Computed values

As measured, AlP (F-43m) has a zone-centre TO phonon of 54.6 meV (300 K).
Q: What does RPBE+D3 give for zincblende AlP (F-43m) (remark: without LO-TO splitting)?
A: The highest zone-center phonon is 434 cm⁻¹.

Q: What does SevenNet-l3i5 (machine-learned potential) give for orthorhombic Rh-Cu-Al compound RhCu2Al3 (Fmm2) (remark: without LO-TO splitting)?
A: The highest zone-center phonon is 361 cm⁻¹.